compound; space group; theory; Kurtz–Perry effective second-harmonic generation coefficient dKP [pm/V]; largest nonlinear optical coefficient d with fundamental and second harmonic polarised in the same direction [pm/V]; Miller δ [pm/V]
MgCd2Se2S; Cmc21; DFT (r2SCAN); 6.88; 12.5; 0.089
CdSb2; Pna2_1; DFT (r2SCAN); 62.7; 97.7; 0.046
AgIn4GaSe8; P-42m; DFT (r2SCAN); 37.5; 51.3; 0.159
TeSe2; C2; DFT (r2SCAN); 244; 384; 0.074
BaGa2O4; Cmc2_1; DFT (r2SCAN); 1.49; 2.54; 0.124
La4Cu4O4SeS3; P4mm; DFT (r2SCAN); 0.57; 0.68; 0.003
HfTi2Pd4Sb4; I-42m; DFT (r2SCAN); 44.4; 60.6; 0.007
ordered Sr0.5Ca0.5O2; C2; DFT (r2SCAN); 1.57; 2.79; 0.161
YTa(PO4)2(SO4); Cc; DFT (r2SCAN); 1.32; 1.95; 0.242
K2Ga2O(BO3)2; P321; DFT (r2SCAN); 0.38; 0.55; 0.105
ordered In0.5Al0.5Sb; I-42d; DFT (r2SCAN); 123; 168; 0.092
Cd3Te2Se; Cc; DFT (r2SCAN); 48.1; 66.3; 0.198